Calculated properties

| Compound | Space group | Functional | Absolute value of eQV_zz/h at the germanium nucleus [MHz] | Highest zero-field quadrupole resonance frequency of the Ge nuclei [MHz] |
|---|---|---|---|---|
| SrRhCuGe2 | I-4m2 | DFT (r2SCAN) | 38.5 | 6.17 |